DFT results

Hf₃GaC (space group #221), (100) face, slab: large
functional: DFT (r2SCAN)
DFT-r2SCAN adsorption energy of atomic fluorine: -2.689 eV

BaZn₂O₃ (space group #71)
functional: DFT (r2SCAN)
formation enthalpy: -2.0 eV/atom

SmOI (space group #129)
functional: HSE06+D3
remark: 4f moments left out
total magnetic moment per atom: 0.0 Bohr magnetons per atom

MoAl₁₅Bi₈As₈ (space group #5)
functional: r2SCAN+rVV10
calculated band gap: 0.3 eV

In₄AsP₃ (space group #121)
functional: r2SCAN+rVV10
calculated lowest direct bandgap: 0.81 eV

Ba₃CoO₅ (space group #140), native O interstitial
functional: r2SCAN+U
Eb of one added O atom: 0.57 eV
relaxation volume of one O interstitial: 13.2 Å^3
M_tot(host cell + one O atom) − M_tot(host cell): 0.00 μB
magnitude of the volume change on inserting one O atom: 13.15 Å^3

Pt₂Ge₃ (space group #62), (410) face
functional: RPBE
remark: on (410), next to Ge and Pt
RPBE energy of O₂ fragments coadsorbed on neighboring sites: -3.09 eV

AgInGeSe4 (space group I-4)
functional: r2SCAN+rVV10
total magnetic moment per atom: 0.0 Bohr magnetons per atom

CsIr₂In₉ (space group #191)
functional: r2SCAN+rVV10
shear modulus G: 39 GPa
tensile modulus: 97 GPa

SrCu₂O₂ (space group #141)
functional: r2SCAN+rVV10
formation enthalpy: -1.6 eV/atom

Zr4Zn2S (space group C2/m)
functional: DFT (r2SCAN)
total magnetic moment per atom: 0.0 Bohr magnetons per atom

Bi2MgTiO6 (space group R3)
functional: DFT (r2SCAN)
total magnetic moment per atom: 0.0 Bohr magnetons per atom